Within r²SCAN + T-matrix and Boltzmann transport, a vanadium atom occupying a carbon lattice site in 3C-silicon carbide (charge +3, V relaxed off the site, like an interstitial beside a vacancy, no free-carrier scattering, 1e20 defects/cm³) (remark: this method missed its lab check on dopants that give free carriers; the defect's scattering is probably a little low; may not be converged in the phonon mesh) is found to have a 200 K lattice thermal conductivity of 249 W/m·K, a 400 K lattice thermal conductivity of 142 W/m·K and a 600 K lattice thermal conductivity of 104 W/m·K.